| Compound | Case | Method | Remark | Segregation energy relative to the most stable bulk Mo site (negative = bound) [eV] |
|---|---|---|---|---|
| C solute occupying an interstitial site at a Σ75 (3 -4 0)/(2 -11 10) asymmetric boundary in bcc Mo, θ = 52.2° | site ranked 42 of 140 from the most stable by a learned potential, 0.67 solute atoms per nm² | DFT-r2SCAN | not checked against measurements | -1.46 |